Simulation summary

BaZn2 (space group C2/c); GGA-PBEsol; density of states within about 0.4 eV of the Fermi energy 0.675 states/eV per atom
ZrMo3Se2Te6 (space group #156); rev-vdW-DF2; density of states within about 0.4 eV of the Fermi energy 0.321 states/eV per atom
PtNi3S6 (space group #155); r2SCAN+rVV10; density of states within about 0.4 eV of the Fermi energy 0.554 states/eV per atom; configurational energy (R3 ordering taken as zero) 5.100 meV atom⁻¹
HfZrMoS6 (space group P-31m); MN15-L; density of states within about 0.4 eV of the Fermi energy 0.381 states/eV per atom